4H-silicon carbide (P6₃mc, hexagonal), B-vacancy pair (B(C)–V(C)), kk configuration on C sites, total magnetic moment 0 μ_B for q = +1 and 1 μ_B for q = 0 / HSE06 + one-dimensional multiphonon theory (remark: such values missed their lab check badly, and real capture can be far faster) / direct MPE hole capture cross section at 300 K (initial charge 0): 1.9e-20 cm² / direct MPE hole capture cross section at 150 K (initial charge 0): 4.5e-21 cm² / direct MPE hole capture cross section at 450 K (initial charge 0): 9.6e-20 cm² / hole capture coefficient C_p at 300 K by direct multiphonon capture, initial charge state 0: 1.8e-13 cm³/s / activation energy of the hole capture cross section near 300 K for charge state 0: 0.09 eV
anatase titanium dioxide, Mg incorporated on the Ti sublattice (Mg(Ti)), total magnetic moment 1 μB for q = -1 and 0 μB for q = -2 / r²SCAN + one-dimensional multiphonon theory with HSE06 coupling (remark: one charge is never the lowest (negative U); other routes probably dominate; such values missed their lab check badly, and real capture can be far faster) / electron trapping cross-section at 300 K, direct multiphonon mechanism, trap charge -1 before capture: 3.1e-21 cm²
zinc-blende cadmium telluride, Ge incorporated on the Cd sublattice (Ge(Cd)), total magnetic moment 0 μB for q = +2 and 1 μB for q = +1 / HSE06 + one-dimensional multiphonon theory (remark: other routes probably dominate; depends on where the coupling is taken; such values missed their lab check badly, and real capture can be far faster) / direct MPE hole capture cross section at 300 K (initial charge +1): 1e-19 cm² / direct MPE hole capture cross section at 150 K (initial charge +1): 2.8e-20 cm² / direct MPE hole capture cross section at 450 K (initial charge +1): 1.6e-19 cm² / hole capture coefficient C_p at 300 K by direct multiphonon capture, initial charge state +1: 1.3e-12 cm³/s / activation energy of the hole capture cross section near 300 K for charge state +1: 0.04 eV
tetragonal strontium titanate, Cr incorporated on the Ti sublattice (Cr(Ti)), total magnetic moment 1 μB for q = +1 and 2 μB for q = 0 / HSE06 + one-dimensional multiphonon theory (remark: the carrier changes its orbital on the way; depends on the cell's size; may include a distortion of the host itself; from an extrapolated curve; such values missed their lab check badly, and real capture can be far faster) / direct MPE hole capture cross section at 300 K (initial charge 0): 7e-15 cm² / direct MPE hole capture cross section at 150 K (initial charge 0): 1.1e-14 cm² / direct MPE hole capture cross section at 450 K (initial charge 0): 5.3e-15 cm² / hole capture coefficient C_p at 300 K by direct multiphonon capture, initial charge state 0: 4.6e-08 cm³/s / activation energy of the hole capture cross section near 300 K for charge state 0: -0.02 eV
alpha-gallium nitride, As-N pair (As(N)–Nᵢ), total magnetic moment 1 μB for q = +2 and 0 μB for q = +1 / DD-r²SCAN + one-dimensional multiphonon theory with HSE06 coupling (remark: it has rearranged away from the named sites; one charge is never the lowest (negative U); the pair isn't bound at some charges; other routes probably dominate; depends on where the coupling is taken; such values missed their lab check badly, and real capture can be far faster) / electron trapping cross-section at 300 K, direct multiphonon mechanism, trap charge +2 before capture: 7.8e-23 cm²
diamond cubic Si (Fd-3m), interstitial Si, net spin 1 μB at charge +1 and 0 μB at charge 0, in a metastable form at charge +1 / HISS + one-dimensional multiphonon theory with HSE06 coupling (remark: one charge is never the lowest (negative U); one vibration describes it poorly; from an extrapolated curve; such values missed their lab check badly, and real capture can be far faster) / direct MPE hole capture cross section at 300 K (initial charge 0): 3.7e-15 cm²
β-Ga2O3 (C2/m), Fe on Ga's site next to interstitial H, on the Ga site with 6 O neighbours at a mean 2.00 Å, net spin 5 μB at charge +1 and 4 μB at charge 0, in a metastable form at charge +1 / r²SCAN + one-dimensional multiphonon theory with HSE06 coupling (remark: from an extrapolated curve; other routes probably dominate; such values missed their lab check badly, and real capture can be far faster) / electron trapping cross-section at 300 K, direct multiphonon mechanism, trap charge +1 before capture: 7.1e-17 cm²
carbon (Fd3̄m, cubic), substitutional Se (Se(C)), μ_tot(q = 0) = 0 μB, μ_tot(q = -1) = 1 μB, q = 0 in a metastable atomic configuration / DD-r²SCAN + one-dimensional multiphonon theory with HSE06 coupling (remark: such values missed their lab check badly, and real capture can be far faster) / electron trapping cross-section at 300 K, direct multiphonon mechanism, trap charge 0 before capture: 6.3e-15 cm²
zircon-type ZrSiO₄, P incorporated on the Si sublattice (P(Si)), μ_tot(q = -2) = 1 μB, μ_tot(q = -3) = 0 μB, q = -2 in a metastable atomic configuration / HISS + one-dimensional multiphonon theory with HSE06 coupling (remark: it has rearranged away from the named sites; one charge is never the lowest (negative U); the repulsion is overstated; such values missed their lab check badly, and real capture can be far faster) / electron trapping cross-section at 300 K, direct multiphonon mechanism, trap charge -2 before capture: 4.8e-22 cm²
wurtzite zinc oxide (P6₃mc, hexagonal), In-vacancy pair (In(Zn)–V(Zn)), total magnetic moment 1 μB for q = 0 and 0 μB for q = -1 / HISS + one-dimensional multiphonon theory with HSE06 coupling (remark: from an extrapolated curve; near or past the s-wave limit, so it only shows fast capture; depends on where the coupling is taken; such values missed their lab check badly, and real capture can be far faster) / direct MPE hole capture cross section at 300 K (initial charge -1): 1.5e-13 cm²
ordered Hf₀.₅Zr₀.₅O₂ (Pc, monoclinic), S incorporated on the O sublattice (S(O)), 2Hf+1Zr-coordinated O site (mean 2.11 Å), net spin polarization 1 μB in the +1 charge state and 0 μB in the 0 charge state / HSE06 + one-dimensional multiphonon theory (remark: one charge is never the lowest (negative U); the host also self-traps holes; such values missed their lab check badly, and real capture can be far faster) / direct MPE hole capture cross section at 300 K (initial charge 0): 2.5e-16 cm² / direct MPE hole capture cross section at 150 K (initial charge 0): 1.9e-16 cm² / direct MPE hole capture cross section at 450 K (initial charge 0): 3.6e-16 cm² / hole capture coefficient C_p at 300 K by direct multiphonon capture, initial charge state 0: 1.8e-09 cm³/s / activation energy of the hole capture cross section near 300 K for charge state 0: 0.02 eV
hexagonal La2O3 (P-3m1), Sn on La's site, net spin 1 μB at charge 0 and 0 μB at charge -1 / HISS + one-dimensional multiphonon theory with HSE06 coupling (remark: one charge is never the lowest (negative U); other routes probably dominate; such values missed their lab check badly, and real capture can be far faster) / electron trapping cross-section at 300 K, direct multiphonon mechanism, trap charge 0 before capture: 8.2e-22 cm²